r2SCAN+rVV10 gives SrO-terminated tetragonal SrTiO3(001), hydroxylated and reconstructed, with bridging OH (two Sr each) and lattice OH, plus 5.0 adsorbed HF per nm² (lateral cell area of 1.21 nm²) (remark: a rebuilt layer, which a real surface needn't reach) a number of broken back bonds in the cell of 2.